DFT (r2SCAN) predicts that Sr3Al3Ge2SbO14 in P321 has a second-order elastic constant C11 of 161 GPa, a second-order elastic constant C12 of 74.3 GPa, a second-order elastic constant C13 of 78.2 GPa, a second-order elastic constant C33 of 211 GPa, a second-order elastic constant C44 of 60.3 GPa and a second-order elastic constant C14 of -8.8 GPa.
DFT (r2SCAN) gives Ag3VS4 in Pmn21 a second-order elastic constant C44 of 10.5 GPa, a second-order elastic constant C55 of 10.7 GPa and a second-order elastic constant C66 of 8.7 GPa.
r2SCAN+U and HSE06 gives CaGe2VO7 in C2 a second-order elastic constant C44 of 49.2 GPa, a second-order elastic constant C55 of 81.0 GPa, a second-order elastic constant C66 of 60.9 GPa, a second-order elastic constant C15 of 3.5 GPa, a second-order elastic constant C25 of 32.3 GPa and a second-order elastic constant C35 of 16.6 GPa.
DFT (r2SCAN) predicts that Ca3(SeO4)(TeO3)2 in P21 has a second-order elastic constant C44 of 30.9 GPa, a second-order elastic constant C55 of 23.2 GPa, a second-order elastic constant C66 of 4.6 GPa, a second-order elastic constant C15 of -8.7 GPa, a second-order elastic constant C25 of -4.7 GPa and a second-order elastic constant C35 of -2.8 GPa.
r2SCAN and HSE06 gives SrLaMgRuO6 in Pc a second-order elastic constant C46 of -1.7 GPa.
DFT (r2SCAN) predicts that CdGa4P4S in R3m has a second-order elastic constant C11 of 151 GPa, a second-order elastic constant C12 of 47.3 GPa, a second-order elastic constant C13 of 41.2 GPa, a second-order elastic constant C33 of 173 GPa, a second-order elastic constant C44 of 38.3 GPa and a second-order elastic constant C14 of -12.4 GPa.
r2SCAN and HSE06 predicts that Ca7CuPt2O12 in C2 has a second-order elastic constant C11 of 192 GPa, a second-order elastic constant C12 of 97.9 GPa, a second-order elastic constant C13 of 74.0 GPa, a second-order elastic constant C22 of 170 GPa, a second-order elastic constant C23 of 67.4 GPa and a second-order elastic constant C33 of 226 GPa.
DFT (r2SCAN) gives sodium tetrahydroxyborate (NaB(OH)4) in P212121 a second-order elastic constant C11 of 48.2 GPa, a second-order elastic constant C12 of 24.0 GPa, a second-order elastic constant C13 of 26.0 GPa, a second-order elastic constant C22 of 57.5 GPa, a second-order elastic constant C23 of 30.6 GPa and a second-order elastic constant C33 of 91.6 GPa.
r2SCAN+rVV10 and r2SCAN predicts that SnGe3Se4 in Pm has a second-order elastic constant C46 of 1.8 GPa.
r2SCAN+rVV10 and HSE06 gives CsGdSiS4 in P212121 a second-order elastic constant C44 of 12.0 GPa, a second-order elastic constant C55 of 7.6 GPa and a second-order elastic constant C66 of 16.4 GPa.
DFT (r2SCAN) gives CaZn3O4 in Cm a second-order elastic constant C46 of -3.2 GPa.
DFT (r2SCAN) gives Mg2SnGeN4 in Pmn21 a second-order elastic constant C11 of 292 GPa, a second-order elastic constant C12 of 94.3 GPa, a second-order elastic constant C13 of 77.6 GPa, a second-order elastic constant C22 of 260 GPa, a second-order elastic constant C23 of 90.2 GPa and a second-order elastic constant C33 of 260 GPa.
DFT (r2SCAN) gives InGa3O6 in Cm a second-order elastic constant C11 of 177 GPa, a second-order elastic constant C12 of 72.6 GPa, a second-order elastic constant C13 of 79.7 GPa, a second-order elastic constant C22 of 238 GPa, a second-order elastic constant C23 of 51.5 GPa and a second-order elastic constant C33 of 195 GPa.
r2SCAN+rVV10 and PBEsol+U gives Zn4MnTe4Se in I-4 a second-order elastic constant C11 of 76.8 GPa, a second-order elastic constant C12 of 37.6 GPa, a second-order elastic constant C13 of 43.4 GPa, a second-order elastic constant C33 of 72.1 GPa, a second-order elastic constant C44 of 29.8 GPa and a second-order elastic constant C66 of 24.3 GPa.
r2SCAN+U and HSE06 gives SrCa3V4O12 in Pm a second-order elastic constant C46 of -0.8 GPa.
DFT (r2SCAN) gives Cd2Si2As3P in C2 a second-order elastic constant C11 of 117 GPa, a second-order elastic constant C12 of 56.2 GPa, a second-order elastic constant C13 of 38.4 GPa, a second-order elastic constant C22 of 111 GPa, a second-order elastic constant C23 of 53.3 GPa and a second-order elastic constant C33 of 125 GPa.
DFT (r2SCAN) gives half-Heusler TiIrSb a second-order elastic constant C11 of 258 GPa, a second-order elastic constant C12 of 129 GPa and a second-order elastic constant C44 of 76.2 GPa.
DFT (r2SCAN) predicts that La3ZnAlS7 in P63 has a second-order elastic constant C11 of 112 GPa, a second-order elastic constant C12 of 35.0 GPa, a second-order elastic constant C13 of 47.8 GPa, a second-order elastic constant C33 of 64.2 GPa and a second-order elastic constant C44 of 32.8 GPa.
r2SCAN+rVV10 and r2SCAN gives InGaTe3 in Cc a second-order elastic constant C44 of 10.4 GPa, a second-order elastic constant C55 of 17.1 GPa, a second-order elastic constant C66 of 17.2 GPa, a second-order elastic constant C15 of 7.5 GPa, a second-order elastic constant C25 of -4.9 GPa and a second-order elastic constant C35 of 3.6 GPa.
r2SCAN+rVV10 and r2SCAN predicts that Cs2Hg3I8 in Cm has a second-order elastic constant C11 of 20.6 GPa, a second-order elastic constant C12 of 8.2 GPa, a second-order elastic constant C13 of 5.0 GPa, a second-order elastic constant C22 of 18.9 GPa, a second-order elastic constant C23 of 5.2 GPa and a second-order elastic constant C33 of 15.8 GPa.
DFT (r2SCAN) predicts that Zn2Ge2AsP3 in C2 has a second-order elastic constant C11 of 150 GPa, a second-order elastic constant C12 of 56.7 GPa, a second-order elastic constant C13 of 36.5 GPa, a second-order elastic constant C22 of 129 GPa, a second-order elastic constant C23 of 56.0 GPa and a second-order elastic constant C33 of 149 GPa.
r2SCAN+U and HSE06 predicts that Sr6Ni5O15 in R32 has a second-order elastic constant C11 of 191 GPa, a second-order elastic constant C12 of 69.1 GPa, a second-order elastic constant C13 of 64.4 GPa, a second-order elastic constant C33 of 291 GPa, a second-order elastic constant C44 of 39.7 GPa and a second-order elastic constant C14 of -4.1 GPa.
DFT (r2SCAN) predicts that AgMg2AlS4 in I-42m has a second-order elastic constant C11 of 83.3 GPa, a second-order elastic constant C12 of 56.1 GPa, a second-order elastic constant C13 of 56.1 GPa, a second-order elastic constant C33 of 76.2 GPa, a second-order elastic constant C44 of 30.1 GPa and a second-order elastic constant C66 of 31.5 GPa.
r2SCAN+rVV10 and r2SCAN predicts that Sr2MgAsP in Cmc21 has a second-order elastic constant C44 of 26.4 GPa, a second-order elastic constant C55 of 39.4 GPa and a second-order elastic constant C66 of 36.3 GPa.